crystal; symmetry; theory; remark; energy of mixing ΔE_mix (reference states: Hg2SeTe and Zn2SeTe, both in space group I-42m) [meV per atom]
ZnHgSeTe; C2, monoclinic; r2SCANh; doubtful: it includes the strain energy of another functional's geometry; 9.853